(001) AuPdMo<sub>4</sub> surface [P2/m], slab: large | RPBE | hydrogen adsorption energy calculated with the RPBE functional 0.16 eV | RPBE-calculated adsorption energy E<sub>ads</sub> for CO -0.65 eV | H adsorption energy minus CO adsorption energy (RPBE) 0.81 eV
(10-11) Hf<sub>4</sub>N<sub>3</sub> surface [R3m] | RPBE | hydrogen adsorption energy calculated with the RPBE functional -1.27 eV
(001) Mo<sub>3</sub>TiC<sub>3</sub> surface [Pmma] | RPBE | hydrogen adsorption energy calculated with the RPBE functional -0.02 eV | RPBE-calculated adsorption energy E<sub>ads</sub> for OH -0.15 eV | H adsorption energy minus OH adsorption energy (RPBE) 0.13 eV
(101) tau-manganese aluminum surface, slab: large | RPBE | hydrogen adsorption energy calculated with the RPBE functional -0.50 eV | nitrogen adsorption energy calculated with the RPBE functional -0.48 eV | RPBE adsorption energy of H relative to that of N -0.02 eV
(111) Ag<sub>6</sub>Ni<sub>16</sub>As<sub>7</sub> surface [Fm-3m], slab: large | RPBE | hydrogen adsorption energy calculated with the RPBE functional -0.44 eV | chlorine adsorption energy calculated with the RPBE functional -1.04 eV | RPBE adsorption energy of H relative to that of Cl 0.60 eV
(111) half-Heusler ZnNiSb surface | RPBE | hydrogen adsorption energy calculated with the RPBE functional -0.17 eV | RPBE-calculated adsorption energy E<sub>ads</sub> for CH<sub>3</sub> 0.68 eV | H adsorption energy minus CH<sub>3</sub> adsorption energy (RPBE) -0.85 eV
GaIn<sub>5</sub>Rh<sub>3</sub>Te [Fmm2] | RPBE | hydrogen adsorption energy calculated with the RPBE functional -0.12 eV | RPBE-calculated adsorption energy E<sub>ads</sub> for OH -0.08 eV | H adsorption energy minus OH adsorption energy (RPBE) -0.04 eV
(120) HfY<sub>13</sub>Ge<sub>7</sub>Se<sub>7</sub> surface [P-1] | RPBE | hydrogen adsorption energy calculated with the RPBE functional 0.16 eV
Cu2TiAl [Fm-3m], (110) surface | RPBE | hydrogen adsorption energy calculated with the RPBE functional -0.51 eV
Pt<sub>4</sub>CsGe<sub>4</sub> [I4/m] | RPBE (remark: −0.11 eV on another face) | hydrogen adsorption energy calculated with the RPBE functional -0.49 eV
(110) chalcopyrite CuBS<sub>2</sub> surface | RPBE | hydrogen adsorption energy calculated with the RPBE functional 0.34 eV
(110) In<sub>7</sub>ZnPd<sub>6</sub>Rh<sub>2</sub> surface [Fd-3m] | RPBE | hydrogen adsorption energy calculated with the RPBE functional -0.03 eV
(010) Zn<sub>3</sub>Ni<sub>7</sub> surface [Cmmm], slab: large | RPBE | hydrogen adsorption energy calculated with the RPBE functional -0.04 eV | chlorine adsorption energy calculated with the RPBE functional -0.67 eV | RPBE adsorption energy of H relative to that of Cl 0.63 eV
(10-11) Pd<sub>3</sub>IrSb<sub>4</sub> surface [P-3m1], slab: large | RPBE | hydrogen adsorption energy calculated with the RPBE functional 0.34 eV | sulfur adsorption energy calculated with the RPBE functional -0.17 eV | RPBE adsorption energy of H relative to that of S 0.51 eV
(10-10) Pb<sub>4</sub>Pt<sub>3</sub>Pd surface [P6<sub>3</sub>/mmc] | RPBE | hydrogen adsorption energy calculated with the RPBE functional -0.37 eV | sulfur adsorption energy calculated with the RPBE functional -0.43 eV | RPBE adsorption energy of H relative to that of S 0.06 eV
Ru<sub>2</sub>LaSi [Cmcm] | RPBE | hydrogen adsorption energy calculated with the RPBE functional -0.53 eV | RPBE-calculated adsorption energy E<sub>ads</sub> for NH<sub>2</sub> -0.72 eV | H adsorption energy minus NH<sub>2</sub> adsorption energy (RPBE) 0.19 eV